Computed values

formula	case	method	remark	result
polar o-ZrO2 co-doped with cation-site Sc (3.12%) and anion-site F (1.56%)	zero pressure, one Zr31ScO63F SQS	r2SCAN+rVV10	not checked against measurements	average high-frequency dielectric constant ε_∞ 5.02
non-crystalline In-Ga oxide of metal composition In:Ga = 1:5	Ga atom (bonded to 6 O; 3.60 Å from the defect) at interstitial H (charge -1; as H on metal; nearest metals Ga at 1.7 Å, In at 2.0 Å, Ga at 3.1 Å, Ga at 3.2 Å and Ga at 3.2 Å)	LAK on r2SCAN geometries	such values missed their lab check; a learned potential made the glass; usually not the lowest form at this charge; includes a lasting rearrangement of the glass	⁷¹Ga quadrupole coupling C_Q (eQV_zz/h) 11.3 MHz
In-Ga-Zn oxide (amorphous, 3:1:1 metal atomic ratio)	O atom (bonded to 3 In; 3.96 Å from the defect) at an O vacancy (charge +2; the missing O was bonded to 2 In and 1 Ga; nearest metals Ga at 1.9 Å, In at 2.2 Å, In at 2.2 Å, In at 3.4 Å and In at 3.8 Å)	LAK on r2SCAN geometries	such values missed their lab check; a learned potential made the glass; includes a lasting rearrangement of the glass	electric quadrupole coupling constant C_Q of the O-17 nucleus -2.81 MHz
In-Ga-Zn oxide (amorphous, 4:1:1 metal atomic ratio)	O atom (bonded to 3 In and 1 Zn; 3.63 Å from the defect) at interstitial H (charge -1; as a hydroxyl; nearest metals In at 2.3 Å, Zn at 2.4 Å, In at 2.5 Å, Zn at 2.5 Å and In at 2.7 Å)	LAK on r2SCAN geometries	such values missed their lab check; a learned potential made the glass; it may ionize in a larger cell; metals trap two of the electrons, and in HSE06 such forms are almost never as stable as charge +1	electric quadrupole coupling constant C_Q of the O-17 nucleus 2.92 MHz
the reaction Ru(Cp)* + O* → Ru(cyclo[CCHCHCHCH])* + OH* on Ru(0001)	-	r2SCAN+rVV10//rev-vdW-DF2	the same calculation in rev-vdW-DF2 missed its lab check	E_a relative to separately adsorbed reactants 1.90 eV
third transition state in the aqueous cleavage of the B-O bond of B(OH)2-OSi(OH)3 (a cluster model of borosilicate glass) by H3PO4	2 further explicit waters, etchant at 1 mol/L, associative path; at this point: B-O breaks	ωB97M-V/SMD//B3LYP-D4	-	B(central)–O(leaving) Wiberg index 0.39; IAO net charge q(B) of the central atom 0.91 e; intrinsic atomic orbital (IAO) charge of the departing oxygen -0.80 e
In-Ga-Zn oxide (amorphous, 1:1:2 metal atomic ratio)	H atom (neighbours In at 1.81 Å (which has 5 O), Zn at 1.94 Å (3 O); nearest O at 2.42 and 2.63 Å) at an O vacancy holding one H (charge -1; as H on metal; the missing O was bonded to 2 In and 2 Zn; nearest metals Zn at 1.6 Å, In at 1.9 Å, Zn at 2.3 Å, In at 2.8 Å and Zn at 3.5 Å)	HSE06 on r2SCAN geometries	such values missed their lab check, which had only other elements; a learned potential made the glass; metals trap two of the electrons, and in HSE06 such forms are almost never as stable as charge +1	²H NMR quadrupolar coupling parameter C_Q 0.058 MHz; electric field gradient asymmetry parameter 0.10
free pair of neutral rhenium and gold atoms	lowest electronic state found, unrestricted calculation	scalar-relativistic r2SCAN	-	spin-squared expectation value ⟨S²⟩ at 0.45 Å 0.00; spin-squared expectation value ⟨S²⟩ at 0.5 Å 2.01; spin-squared expectation value ⟨S²⟩ at 0.6 Å 2.01; spin-squared expectation value ⟨S²⟩ at 0.7 Å 6.01; spin-squared expectation value ⟨S²⟩ at 0.8 Å 6.01; spin-squared expectation value ⟨S²⟩ at 0.9 Å 6.01
ZnTe	carbon-for-zinc substitution	r2SCAN+rVV10	-	Q_Bader(C), q = +2 -0.79 e; Q_Bader(C), q = +1 -0.63 e; Q_Bader(C), q = 0 -0.50 e; Q_Bader(C), q = -2 -0.84 e; Q_Bader(C), q = -3 -1.05 e
slab model of the tetragonal HfO2 (100) surface (P42/nmc, free-standing, 8 cation layers)	Miller indices based on a 3.6 × 3.6 × 5.2 Å unit cell, each surface carrying 1 extra O in peroxide form per 37 Å² cell	r2SCAN+rVV10	not checked against measurements; only metastable; rough	singlet-to-triplet excitation energy 3.7 eV
(010)-oriented monoclinic HfO2 between two (001)-oriented TiN electrodes with O added at an areal density of 3.7 nm⁻²	N atom (bonded to 6 Ti at 2.10 to 2.14 Å; 3.0 Å from the defect's centre; 2.1 Å into the electrode from the electrode's outer plane) at O on N's site (4.2 Å into the electrode from the electrode's outer plane) in a stack	PBEsol ΔSCF on r2SCAN geometries	atoms' shifts narrowly missed their lab check; one small model of the interface	N 1s core-electron binding energy (CEBE) from the Fermi level, with one-line calibration to experiment 397.46 eV; N 1s XPS chemical shift from the mean line of the electrode interior in the defect-free stack 0.09 eV; nitrogen 1s chemical shift excluding final-state screening, referred to the average photoemission line inside the electrode when the defect is not present 0.05 eV; final-state shift ΔE_final(N 1s) from the defect-free electrode-interior average 0.04 eV
slab model of the tetragonal Hf0.5Zr0.5O2 (101) surface (P42/nmc, free-standing, 5 cation layers)	indices in the a, b, c = 3.6, 3.6, 5.2 Å setting, Hf/Zr alternating plane by plane, after adsorption of 6 H2O per side per 45 Å² cell	PBEsol on r2SCAN+rVV10 geometries	not checked against measurements	total energy referenced to the bulk monoclinic (P21/c) crystal and isolated H2O molecules at T = 0 K -150.4 meV per cation; ΔE_bulk of the parent phase relative to the m-phase (P21/c) 106.6 meV per cation
In-Ga-Zn oxide (amorphous, 1:2:1 metal atomic ratio)	O atom (bonded to 1 In, 1 Ga and 2 Zn; 3.75 Å from the defect) at interstitial H (charge +1; as a hydroxyl; nearest metals Zn at 2.4 Å, Zn at 2.5 Å, Zn at 2.7 Å, Ga at 3.1 Å and Ga at 3.1 Å)	HSE06 on r2SCAN geometries	such values missed their lab check; a learned potential made the glass	electric quadrupole coupling constant C_Q of the O-17 nucleus -2.01 MHz
wurtzite AlN with La on 8.33% of the cation sites	(0001) film at 0% biaxial strain, one quasi-random Al44La4N48 cell, lowest unconstrained path found for polarization reversal in 48 formula units	HSE06 on r2SCAN+rVV10 geometries	not checked against measurements	ferroelectric switching energy barrier 53.8 meV per formula unit
gaseous BMe3(PH3)	name: trimethyl(phosphine)boron	PBE0-D3(BJ)//ωB97X-D3(BJ)	not checked against measurements; the ion is at best metastable	vertical detachment energy of the anion (weakly bound fragments) 2.18 eV
the aqueous half-reaction [MoO3F(H2O)]⁻ + H⁺ + e⁻ ⇌ [MoOF(OH)3]⁻	-	ωB97M-V/SMD//B3LYP-D4 with no outer waters	this method missed its lab check; the method's mean absolute error on like measurements is 0.49 V	E° vs SHE 0.26 V
gas-phase dissociative electron attachment e⁻ + RuCp2 → RuCp⁻ + Cp	-	B2GP-PLYP-D3(BJ)//ωB97X-D3(BJ)	not checked against measurements; a ground state's spin is unsure	0 K thermochemical threshold energy 5.90 eV
Os(0001) substrate with a pseudomorphic Ru coating	-	rev-vdW-DF2	the same calculation in r2SCAN+rVV10 missed its lab check on wetting	differential formation energy per atom of monolayer 1, unstrained bulk metal reference (wetting if negative) -0.14 eV; formation energy per atom of monolayer 2 relative to the unstrained bulk metal 0.03 eV; formation energy per atom of monolayer 3 relative to the unstrained bulk metal -0.01 eV; γ(1 ML/substrate) − γ(bare substrate), with μ_metal = E_bulk -0.35 J/m2; mean adatom binding energy in the first ML, gas-phase atom reference (positive = bound) 7.30 eV; energy per atom to bury the first monolayer beneath the top substrate layer 0.13 eV
amorphous Al2O3 surface with an OH density of 7.2 nm⁻²	reaction Mo(cht)(CO)3 → Mo(cht)(CO)2* + CO (Mo(cht)(CO)3 = tricarbonyl(cycloheptatriene)molybdenum) at a full inhibitor layer of acetic acid (bound by AcOH + OH* → C2H3O2* + H2O; 5.4 per nm²), in-plane cell area 1.11 nm²	HSE06-D3(BJ)//r2SCAN+rVV10	not checked against measurements; a surface atom is drawn up, over an unknown barrier; from a constrained structure, not a true saddle; one patch of a glass that a learned potential made; the reference layer relaxed to a lower form; the slab has a lower form	apparent activation energy relative to the separated reactants 3.21 eV; activation barrier relative to the adsorbed state 3.93 eV; TS energy on the inhibited surface relative to that on the uninhibited surface, each at its best site 2.94 eV
non-crystalline In-Ga oxide of metal composition In:Ga = 3:1	Ga atom (bonded to 4 O; 2.90 Å from the defect) at an O vacancy holding one H (charge -1; as H on metal; the missing O was bonded to 1 In and 2 Ga; nearest metals Ga at 1.8 Å, In at 2.0 Å, Ga at 2.7 Å, Ga at 3.0 Å and Ga at 3.5 Å)	LAK on r2SCAN geometries	such values missed their lab check; a learned potential made the glass; it may ionize in a larger cell; metals trap two of the electrons, and in HSE06 such forms are almost never as stable as charge +1; the sign means little, as η is near 1	⁷¹Ga quadrupole coupling C_Q (eQV_zz/h) -10.9 MHz
a-SiOCN containing 11 at.% H (Si40O40N18C10H14 cell)	one He atom, static structure, most stable location in one simulation box, center-to-nearest-atom distance in undisturbed glass: 2.85 Å, shortest contact: He···H 2.84 Å	r2SCAN+rVV10	the glass is a bond-switching model	largest harmonic wavenumber of the guest species with the host immobilized 80 1/cm
amorphous InGaZnO4	O atom (bonded to 2 In and 1 Ga; 3.01 Å from the defect) at an O vacancy holding one H (charge +1; as H on metal; the missing O was bonded to 3 In and 1 Ga; nearest metals In at 2.2 Å, Ga at 2.3 Å, In at 2.3 Å, In at 2.7 Å and Ga at 3.6 Å)	r2SCAN	not checked against measurements; a learned potential made the glass; without the cell's charged background, about 0.2 eV higher per unit of positive charge; with the core hole its sign may differ	initial-state ΔBE(O 1s) vs. the O mean in the defect-free film -0.35 eV; initial-state contribution to the O 1s binding energy shift, referenced to the same atom with no defect present -0.01 eV
Au	substitutional rhenium	RPBE	the same calculation in PBEsol missed its lab check	principal value of the isotropic elastic dipole tensor, P (positive = expansive) -2.1 eV
silicon (100)-(2×1) surface with one OH group and one hydrogen atom per dimer and the groups lined up on one side of the row	band of the Hf-O stretch of O bonded to Hf and Si (mixed with the motion of the slab's own bonds; Si-O stretch of O bonded to Hf and Si; one mode per cell) at the reacting site after the step O-H* + HfCl4 → O-HfCl3* + HCl, 1.2 nm² per periodic cell	r2SCAN+rVV10	the product may have lower forms; less sure, as it couples to atoms that were held	assigned motion's contribution to the vibrational band 42 %